Computed values

| Crystal | Case | Functional | Remark | Result |
|---|---|---|---|---|
| amorphous HfO2 with 6.7 OH/nm² | reaction Ru(EtCp)2 → Ru(EtCp)* + EtCp* (Ru(EtCp)2 = bis(ethylcyclopentadienyl)ruthenium), 1.19 nm² supercell | ωB97M-V//r²SCAN+rVV10 | not checked against measurements; one patch of a glass that a learned potential made | ΔE, separated reactants → adsorbed products 1.56 eV |
| amorphous SiO2 with 4.1 OH/nm² | reaction Ru(tmm)(CO)3 → Ru(tmm)(CO)2* + CO (Ru(tmm)(CO)3 = tricarbonyl(trimethylenemethane)ruthenium) at a full inhibitor layer of trimethoxy(propyl)silane (bound by Si(nPr)(OMe)3 + H* → SiC5H13O2* + CH4O; 2.8 per nm²), less one molecule per cell,, 1.45 nm² supercell | ωB97M-V//r²SCAN+rVV10 | not checked against measurements; one patch of a glass that a learned potential made; the separated products may be too high; the slab has a lower form | reaction energy from the separated reactants to the separated products 0.40 eV |
| reaction Ir(CH2CHCH2)3* → Ir(CH2CHCH2)2* + CH2CHCH2* on Si-terminated IrSi(011) (axes b < a < c) | - | optB88-vdW//rev-vdW-DF2 | this method puts whole depositions too far uphill | reaction energy relative to isolated adsorbed species, without coadsorbate interactions -1.50 eV |
| the reaction Hacac* → acac* + H* on Ru(10-15) | Hacac: acetylacetone (enol), acac: acetylacetonate | rev-vdW-DF2 | not checked against measurements | reaction energy relative to isolated adsorbed species, without coadsorbate interactions -0.61 eV |
| reaction Ni(CH2CHCH2)(Cp)* → Ni(cyclo[CCHCHCHCH])(CH2CHCH2)* + H* on Ni(111) | - | r²SCAN+rVV10//rev-vdW-DF2 | this method puts whole depositions too far uphill | reaction energy relative to isolated adsorbed species, without coadsorbate interactions -1.84 eV |
| Ta(NH2)* → Ta(NH)* + H* on the N-terminated ε-TaN(10-11) surface | - | RPBE//rev-vdW-DF2 | this method puts whole depositions too far uphill | reaction energy relative to isolated adsorbed species, without coadsorbate interactions -0.86 eV |
| CCHCHCC* fragmentation step giving CHCHC* + C2* on an Mo(321) slab | - | rev-vdW-DF2 | not checked against measurements | reaction energy relative to isolated adsorbed species, without coadsorbate interactions -0.25 eV |
| the reaction CHNH* → CH* + NH* on Si-terminated MnP-type RhSi(011) (axes b < a < c) | - | RPBE//rev-vdW-DF2 | not checked against measurements | reaction energy relative to isolated adsorbed species, without coadsorbate interactions 1.33 eV |
| H-terminated Si(110) (one H per surface Si atom) | etch step (*Si)(*SiH)SiCl2 → the surface without it + SiCl2(g) (SiCl2 leaving; once the site has reacted with 1 HCl), 1.25 nm² surface cell | rev-vdW-DF2//r²SCAN+rVV10 | r2SCAN+rVV10 missed its lab check on desorption | reaction energy ΔE with the products at infinite separation 1.18 eV; desorption energy E_des of the volatile product 0.43 eV |
| bare W(110) | reaction [C3H7O]* + HfCp(NMe2)3 → NMe2* + [C3H7O]Hf(C5H5)(NMe2)2 (HfCp(NMe2)3 = (cyclopentadienyl)tris(dimethylamido)hafnium) at a full inhibitor layer of isopropanol (bound by iPrOH → C3H7O* + ½ H2; 4.0 per nm²), less one molecule per cell,, 1.48 nm² cell | rev-vdW-DF2//r²SCAN+rVV10 | not checked against measurements | ΔE, separated reactants → adsorbed products -0.48 eV; reaction energy from the separated reactants to the separated products 0.17 eV |
| SiH3SiHSiH3* dissociation to SiH3SiH* + SiH3* on TaSi2(10-12)-Si | - | rev-vdW-DF2 | not checked against measurements; an adsorbate has partly split | reaction energy relative to isolated adsorbed species, without coadsorbate interactions -0.79 eV |
| (0001) surface of β-Si3N4 with 6.0 OH and 6.0 NH groups per square nanometre | reaction O-H* + MoO2(acac)2 → O-MoO2(acac)* + Hacac (MoO2(acac)2 = bis(acetylacetonato)dioxomolybdenum), 1.50 nm² supercell | rev-vdW-DF2//r²SCAN+rVV10 | not checked against measurements; the slab has a lower form | ΔE, separated reactants → adsorbed products -0.85 eV; reaction energy from the separated reactants to the separated products -0.28 eV; desorption energy E_des of the gas-phase product 0.57 eV |
| clean Si(001)-2×1 | reaction SiH2(g) → SiH2* (addition to dangling bonds; the Si atom bridges the two sites) at the two atoms of one dimer (bare Ge and bare Ge), 2.36 nm² cell | r²SCAN+rVV10 | not checked against measurements; a structure isn't fully relaxed | reaction energy relative to the separated reactants -3.27 eV |
| CCN* → CN* + C* on Al/Ir-terminated IrAl(110) | - | r²SCAN+rVV10//rev-vdW-DF2 | not checked against measurements | reaction energy relative to isolated adsorbed species, without coadsorbate interactions -0.20 eV |
| the reaction CH3CHCH2* → CH2CHCH2* + H* on Co(0001) | - | RPBE//rev-vdW-DF2 | not checked against measurements | reaction energy relative to isolated adsorbed species, without coadsorbate interactions -0.04 eV |
| dissociation of SiHN(C(CH3)(NCH3))(CH3)* into Me-amd* and SiH* on Si-terminated CoSi2(111) | Me-amd: N,N'-dimethylacetamidinate | r²SCAN+rVV10//rev-vdW-DF2 | not checked against measurements | reaction energy relative to isolated adsorbed species, without coadsorbate interactions -0.24 eV |
| fluorinated wz-ZnO(10-10), 11.9 F nm⁻² | ligand transfer F* + AlCl3 → Cl* + AlFCl2, which hands Cl to a top Zn atom (originally bonded to 4 F and 1 O), 1.34 nm² surface cell | rev-vdW-DF2//r²SCAN+rVV10 | not checked against measurements; other bonds change too; the surface is metastable, as it has a lower form | reaction energy from the separated reactants to the separated products -0.77 eV; ΔE_rxn (separated reactants → adsorbed products, before desorption) -3.16 eV; desorption energy of the product molecule 2.39 eV |
| Ge(110) surface with H termination | reaction SiH3(g) + H* → SiH4(g) (abstraction by a radical) at a surface Ge atom, 1.36 nm² surface cell | RPBE//r²SCAN+rVV10 | not checked against measurements | reaction energy from separated reactants to separated products -0.94 eV; ΔE_rxn from the separated reactants to the adsorbed products, prior to desorption -0.86 eV; desorption energy E_des (gaseous product) -0.08 eV |
| RhH(CO)* fragmentation step giving RhH* + CO* on an Rh(111) slab | - | RPBE//rev-vdW-DF2 | this method puts whole depositions too far uphill | reaction energy relative to isolated adsorbed species, without coadsorbate interactions -0.01 eV |
| the reaction CH3NCH2* → CH3NCH* + H* on Al/Co-terminated CoAl(110) | - | optB88-vdW//rev-vdW-DF2 | not checked against measurements | reaction energy relative to isolated adsorbed species, without coadsorbate interactions -0.55 eV |
| reaction Ti(cyclo[CCHCHCHCH])(N(CH3)2)3* → Ti(N(CH3)2)3* + cyclo[CCHCHCHCH]* on Al-terminated γ-TiAl(110) | - | optB88-vdW//rev-vdW-DF2 | this method puts whole depositions too far uphill | reaction energy relative to isolated adsorbed species, without coadsorbate interactions -0.46 eV |
| amorphous WO3 with 4.1 OH/nm² (model of the native oxide on W) | reaction [C4H10O3P]* + Ru(tmm)(CO)3 → [C4H10O3P]Ru(tmm)(CO)2* + CO (Ru(tmm)(CO)3 = tricarbonyl(trimethylenemethane)ruthenium) at a full inhibitor layer of butylphosphonic acid (bound by BuPO3H2 + OH* → PC4H10O3* + H2O; 1.4 per nm²), less one molecule per cell,, 1.46 nm² supercell | r²SCAN+rVV10 | not checked against measurements; one patch of a glass that a learned potential made | ΔE, separated reactants → adsorbed products 1.12 eV; reaction energy from the separated reactants to the separated products 1.36 eV |
| reaction Al(CH3CH(CH2)CH3)3* → Al(CH3CH(CH2)CH3)2* + CH3CH(CH2)CH3* on Al-terminated Al3Ta(110) | - | optB88-vdW//rev-vdW-DF2 | this method puts whole depositions too far uphill | reaction energy relative to isolated adsorbed species, without coadsorbate interactions -0.27 eV |
| amorphous Al2O3 with 7.2 OH/nm² | reaction SiHCl3 → SiHCl2* + Cl*, 1.11 nm² supercell | rev-vdW-DF2//r²SCAN+rVV10 | not checked against measurements; a product has no bond to the surface, and might desorb; one patch of a glass that a learned potential made; other bonds change too; the slab has a lower form | ΔE, separated reactants → adsorbed products -0.87 eV |